Computed values

Crystal  System  Method  Remark  std. dev. of formation energy over sites, q = +1 [eV]
Cl on O's site in amorphous InGaZnO4 of low density (5.53 g/cm³)  Fermi level at the conduction band minimum, against ½Cl2 and ½O2  DD-PBE0  a learned potential made the glass; not checked against measurements  0.55